Calculated properties

PET-MAD-S 1.6 (machine-learned potential) run on orthorhombic WZrHf₂Si₄ [Pmm2] finished: frequency of the lowest Γ-point optical mode (negative values denote imaginary frequencies) = -37.26 1/cm
GGA-PBEsol run on orthorhombic AlGa₃P₄ [Pmm2], +1.12% shear strain between [100] and [010] finished: frequency of the lowest Γ-point optical mode (negative values denote imaginary frequencies) = 90.03 1/cm, ε_∞ (isotropic average) = 10.04, isotropically averaged refractive index n(λ → ∞) = 3.168
GGA-PBE run on TiSi [Cmmm], +2% uniaxial strain along [100] finished: frequency of the lowest Γ-point optical mode (negative values denote imaginary frequencies) = 148.7 1/cm
Tersoff (force field) run on Ge5Si3 [P3m1], -1.2% uniaxial strain along [0001] finished: frequency of the lowest Γ-point optical mode (negative values denote imaginary frequencies) = 72.72 1/cm
MACE-MPA-0 (machine-learned potential) run on tetragonal Ni₂Pt₂Co₂RuMn [P4/mmm] finished: frequency of the lowest Γ-point optical mode (negative values denote imaginary frequencies) = 55.66 1/cm
LDA run on trigonal Al₂AsSb [P3m1] finished: frequency of the lowest Γ-point optical mode (negative values denote imaginary frequencies) = 56.46 1/cm
GGA-PBEsol run on WSeTe, two-dimensional structure, +0.75% uniaxial strain along a shortest lattice vector finished: frequency of the lowest Γ-point optical mode (negative values denote imaginary frequencies) = 139.4 1/cm
GGA-PBEsol run on Heusler TiFe2Sn [Fm-3m], -0.8% biaxial strain in the (001) plane finished: frequency of the lowest Γ-point optical mode (negative values denote imaginary frequencies) = 232.4 1/cm
rev-vdW-DF2 run on CdI2-type MnI₂, at 2 GPa (remark: not the ground state) finished: frequency of the lowest Γ-point optical mode (negative values denote imaginary frequencies) = 71.49 1/cm
GGA-PBEsol run on α-PbF₂, +0.5% biaxial strain in the (010) plane finished: frequency of the lowest Γ-point optical mode (negative values denote imaginary frequencies) = 23.18 1/cm, ε_∞ (isotropic average) = 3.688, isotropically averaged refractive index n(λ → ∞) = 1.920 [observed: unstrained PbF2 (Pnma): refractive index = 1.847 (at 589 nm, 9-coordinate polymorph); unstrained PbF2 (fluorite, Fm-3m): electronic permittivity = 2.9 (approximate value)]
PET-MAD-S 1.6+D3(BJ) (machine-learned potential) run on SiMoN2F4 [Amm2] finished: frequency of the lowest Γ-point optical mode (negative values denote imaginary frequencies) = 56.33 1/cm
GGA-PBE run on γ-TiAl [P4/mmm] finished: frequency of the lowest Γ-point optical mode (negative values denote imaginary frequencies) = 263.8 1/cm
PET-OMat-S (machine-learned potential) run on WPI, two-dimensional structure, on the lattice of WPBr finished: frequency of the lowest Γ-point optical mode (negative values denote imaginary frequencies) = 126.0 1/cm
PET-OMAD-S (machine-learned potential) run on CuAu-ordered Ga₂PAs finished: frequency of the lowest Γ-point optical mode (negative values denote imaginary frequencies) = 83.53 1/cm
LDA run on Te-I, +2% biaxial strain in the (0001) plane, other dimensions held finished: frequency of the lowest Γ-point optical mode (negative values denote imaginary frequencies) = 79.73 1/cm
WC run on tetragonal Ga₅PAs₄ [I4̄] finished: frequency of the lowest Γ-point optical mode (negative values denote imaginary frequencies) = 87.04 1/cm